Hf3SSe5 (space group P31m, #157) by rev-vdW-DF2 -> stiffness matrix element C13 8.37 GPa, stiffness matrix element C33 38.64 GPa, stiffness matrix element C44 11.91 GPa, Hill-averaged Poisson ratio 0.209
Ca2SnBiO6 (space group R3, #146) by r2SCAN meta-GGA -> V/N 14.0 A^3/atom
C2H6Cd (space group P21/c, #14) by DD-RSH-CAM -> calculated band-gap energy 6.24 eV
Y3PdIn5 (space group P-62m, #189) by PET-MAD-S 1.6 (machine-learned potential) -> E_form -0.74 eV/atom